Task: estimate the DFT (PBEsol) result for In5Al3P8 [R3m, #160] (ordered R3m structure with 25% unlike-atom pairs).
Answer: lattice parameter along the a axis 4.046 Å, c-axis length 79.40 Å, mass density 3.995 g/cc and nearest-neighbor distance averaged over all atoms 2.445 Å